First-principles data

When an O atom (bonded to 3 In at 2.10 to 2.19 Å) in amorphous In-Ga-Zn-O (In:Ga:Zn = 5:1:3) (defect-free, quenched sample 2) is calculated with r2SCAN meta-GGA (remark: such values missed their lab check; a learned potential made the glass), the ¹⁷O quadrupole coupling C_Q (eQV_zz/h) is 3.04 MHz and the quadrupolar asymmetry parameter η$_{Q}$ is 0.77.
We ran r2SCAN meta-GGA on an O atom (neighbours Ga at 1.82 Å (which has 4 O), Zn at 1.98 Å (5 O), In at 2.14 Å (4 O); 2.4 Å from the defect) at an O vacancy (charge 0; the missing O was bonded to 1 In and 2 Ga; nearest metals Ga at 1.6 Å, In at 1.7 Å, Ga at 2.5 Å, Zn at 3.0 Å and Ga at 3.5 Å) in InGaZnO$_{4}$ in a low-density amorphous state at 5.53 g/cm³ (remark: such values missed their lab check; a learned potential made the glass) and found that its ¹⁷O quadrupole coupling C_Q (eQV_zz/h) is 5.30 MHz and its quadrupolar asymmetry parameter η$_{Q}$ is 0.33.
We ran HSE06 on r2SCAN geometries on an O atom (bonded to 4 Zn; 3.43 Å from the defect) at an O vacancy holding one H (charge +1; as H on metal; the missing O was bonded to 1 Ga and 2 Zn; nearest metals Ga at 1.7 Å, Zn at 1.9 Å, Zn at 2.9 Å, Ga at 3.4 Å and Zn at 3.4 Å) in amorphous In-Ga-Zn-O (In:Ga:Zn = 1:1:4) (remark: such values missed their lab check; a learned potential made the glass) and found that its ¹⁷O quadrupole coupling C_Q (eQV_zz/h) is -2.30 MHz.
When an O atom (bonded to 1 Ga and 3 Zn at 1.84 to 2.18 Å) in amorphous oxide of Ga and Zn in the atomic ratio 2:1 (defect-free, quenched sample 1) is calculated with HSE06 on r2SCAN geometries (remark: such values missed their lab check; a learned potential made the glass), the ¹⁷O quadrupole coupling C_Q (eQV_zz/h) is -3.82 MHz.
When an O atom (bonded to 1 In, 1 Ga and 1 Zn; 3.56 Å from the defect) at an O vacancy holding one H (charge -1; as H on metal; the missing O was bonded to 2 In, 1 Ga and 1 Zn; nearest metals In at 2.0 Å, In at 2.2 Å, Ga at 2.2 Å, Zn at 2.3 Å and Ga at 3.5 Å) in amorphous In-Ga-Zn-O (In:Ga:Zn = 1:3:2) is calculated with r2SCAN meta-GGA (remark: such values missed their lab check; a learned potential made the glass; metals trap two of the electrons, and in HSE06 such forms are almost never as stable as charge +1), the ¹⁷O quadrupole coupling C_Q (eQV_zz/h) is 5.26 MHz and the quadrupolar asymmetry parameter η$_{Q}$ is 0.27.
When an O atom (bonded to 3 In; 2.90 Å from the defect) at an O vacancy holding two H (charge +2; as one H on metal and a hydroxyl; the missing O was bonded to 1 In and 2 Ga; nearest metals In at 1.8 Å, Ga at 1.8 Å, Ga at 2.7 Å, Ga at 2.9 Å and Ga at 3.5 Å) in amorphous In-Ga oxide (In:Ga = 3:1) is calculated with LAK on r2SCAN geometries (remark: such values missed their lab check; a learned potential made the glass), the ¹⁷O quadrupole coupling C_Q (eQV_zz/h) is -2.57 MHz.
We ran r2SCAN meta-GGA on an O atom (bonded to 2 In and 2 Zn at 1.96 to 2.31 Å) in amorphous In-Ga-Zn-O (In:Ga:Zn = 3:1:2) (defect-free, quenched sample 1) (remark: such values missed their lab check; a learned potential made the glass; the sign means little, as η is near 1) and found that its ¹⁷O quadrupole coupling C_Q (eQV_zz/h) is -3.13 MHz and its quadrupolar asymmetry parameter η$_{Q}$ is 0.96.
We ran LAK on r2SCAN geometries on an O atom (bonded to 2 In and 1 Ga at 1.84 to 2.23 Å) in amorphous In-Ga-Zn oxide (In:Ga:Zn = 4:2:3) (defect-free, quenched sample 2) (remark: such values missed their lab check; a learned potential made the glass; the sign means little, as η is near 1) and found that its ¹⁷O quadrupole coupling C_Q (eQV_zz/h) is 4.30 MHz.
We ran LAK on r2SCAN geometries on an O atom (bonded to 3 Ga; 3.03 Å from the defect) at an O vacancy (charge +2; the missing O was bonded to 3 Ga; nearest metals Ga at 2.3 Å, Ga at 2.4 Å, Ga at 2.7 Å, Ga at 3.0 Å and Ga at 3.3 Å) in amorphous Ga2O3 (remark: such values missed their lab check; a learned potential made the glass) and found that its ¹⁷O quadrupole coupling C_Q (eQV_zz/h) is 4.10 MHz.
We ran LAK on r2SCAN geometries on an O atom (bonded to 2 Ga and 2 Zn; 3.01 Å from the defect) at an O vacancy (charge 0; the missing O was bonded to 3 Ga; nearest metals Ga at 1.5 Å, Ga at 1.7 Å, Ga at 2.3 Å, Ga at 3.1 Å and Zn at 3.1 Å) in amorphous In-Ga-Zn oxide (In:Ga:Zn = 1:4:1) (remark: such values missed their lab check; a learned potential made the glass) and found that its ¹⁷O quadrupole coupling C_Q (eQV_zz/h) is -3.06 MHz.
We ran LAK on r2SCAN geometries on an O atom (bonded to 3 In and 1 Zn; 2.72 Å from the defect) at interstitial H (charge -1; as a hydroxyl; nearest metals Zn at 2.4 Å, Zn at 2.5 Å, In at 2.6 Å, In at 2.6 Å and In at 3.1 Å) in amorphous In-Ga-Zn-O (In:Ga:Zn = 5:1:6) (remark: such values missed their lab check; a learned potential made the glass; it may ionize in a larger cell; metals trap two of the electrons, and in HSE06 such forms are almost never as stable as charge +1; includes a lasting rearrangement of the glass) and found that its ¹⁷O quadrupole coupling C_Q (eQV_zz/h) is 2.34 MHz.
When an O atom (bonded to 1 In and 2 Ga; 2.94 Å from the defect) at interstitial H (charge -1; as H on metal; nearest metals In at 1.8 Å, Ga at 2.7 Å, In at 2.9 Å, Ga at 3.3 Å and Ga at 3.7 Å) in amorphous In-Ga-Zn-O (In:Ga:Zn = 2:2:1) is calculated with r2SCAN meta-GGA (remark: such values missed their lab check; a learned potential made the glass; usually not the lowest form at this charge; includes a lasting rearrangement of the glass), the ¹⁷O quadrupole coupling C_Q (eQV_zz/h) is 5.61 MHz and the quadrupolar asymmetry parameter η$_{Q}$ is 0.23.
When an O atom (bonded to 2 In and 2 Ga; 3.56 Å from the defect) at interstitial H (charge -1; as a hydroxyl; nearest metals Ga at 2.4 Å, Ga at 2.4 Å, Ga at 2.6 Å, In at 2.9 Å and In at 3.1 Å) in amorphous In-Ga oxide (In:Ga = 1:1) is calculated with r2SCAN meta-GGA (remark: such values missed their lab check; a learned potential made the glass; it may ionize in a larger cell; metals trap two of the electrons, and in HSE06 such forms are almost never as stable as charge +1; includes a lasting rearrangement of the glass), the ¹⁷O quadrupole coupling C_Q (eQV_zz/h) is 3.95 MHz and the quadrupolar asymmetry parameter η$_{Q}$ is 0.25.
We ran r2SCAN meta-GGA on an O atom (bonded to 3 In and 1 Zn; 3.63 Å from the defect) at interstitial H (charge -1; as a hydroxyl; nearest metals In at 2.5 Å, In at 2.8 Å, In at 2.8 Å, Ga at 2.8 Å and Zn at 2.9 Å) in amorphous In-Ga-Zn-O (In:Ga:Zn = 10:1:1) (remark: such values missed their lab check; a learned potential made the glass; it may ionize in a larger cell; metals trap two of the electrons, and in HSE06 such forms are almost never as stable as charge +1; includes a lasting rearrangement of the glass) and found that its ¹⁷O quadrupole coupling C_Q (eQV_zz/h) is 2.19 MHz and its quadrupolar asymmetry parameter η$_{Q}$ is 0.34.
When an O atom (bonded to 2 Ga and 1 Zn at 1.84 to 1.97 Å) in amorphous In-Ga-Zn-O (In:Ga:Zn = 1:3:6) (defect-free, quenched sample 3) is calculated with r2SCAN with semicore states (remark: such values missed their lab check; a learned potential made the glass), the ¹⁷O quadrupole coupling C_Q (eQV_zz/h) is 5.35 MHz.
We ran r2SCAN meta-GGA on an O atom (bonded to 3 In at 2.11 to 2.15 Å) in amorphous In-Ga-Zn-O (In:Ga:Zn = 2:1:2) (defect-free, quenched sample 1) (remark: such values missed their lab check; a learned potential made the glass) and found that its ¹⁷O quadrupole coupling C_Q (eQV_zz/h) is 4.27 MHz and its quadrupolar asymmetry parameter η$_{Q}$ is 0.57.